DFT results

r²SCAN+D4 gives orthorhombic ordered K0.75Rb0.25I [No. 65] a static dielectric constant ε0 of 4.9. r²SCAN gives tetragonal AsCa4ClSSe [No. 119] (uniaxial [100] strain of +1%) a static dielectric constant ε0 of 12.1. PBEsol predicts that monoclinic ordered Mg0.25Cd0.25Zn0.5S [No. 8] has a static dielectric constant ε0 of 8.6. r²SCAN+D3(BJ) predicts that ZnAlAsO [Pca21] (remark: doubtful) has a static dielectric constant ε0 of 12.9. r²SCAN+D3(BJ)-ATM predicts that rhombohedral As2BeK3Rb [No. 160] has a static dielectric constant ε0 of 7.6. r²SCAN gives Na2Li2SnO4 [C2/m] (-1.5% uniaxial strain along [100]) a static dielectric constant ε0 of 7.0. PBEsol predicts that rhombohedral ordered Mg0.25Zn0.75Se0.25Te0.75 [No. 160] has a static dielectric constant ε0 of 10.3. r²SCAN predicts that monoclinic ordered Hf0.75Zr0.25O2 [No. 6] has a static dielectric constant ε0 of 26.7. r²SCAN gives ScInW2O8 [P-3m1] (at 2 GPa) a static dielectric constant ε0 of 14.2. PBEsol predicts that rhombohedral Cl6CsNa2Rh [No. 148] has a static dielectric constant ε0 of 5.1. r²SCAN predicts that monoclinic Lu3N2O3Sc [No. 8] has a static dielectric constant ε0 of 18.7. PBEsol predicts that KLi2BiS4 [I-42m] (remark: doubtful) has a static dielectric constant ε0 of 9.9. PBEsol gives scheelite-type GeHfO4 a static dielectric constant ε0 of 17.8. PBEsol predicts that tetragonal K2SnTe4Zn [No. 121] (remark: doubtful) has a static dielectric constant ε0 of 13.5. r²SCAN gives tetragonal AlGaHgSe4 [No. 82] a static dielectric constant ε0 of 11.7. r²SCAN+D4 predicts that hexagonal BaTe [No. 194] (under 1.5 GPa) has a static dielectric constant ε0 of 11.2.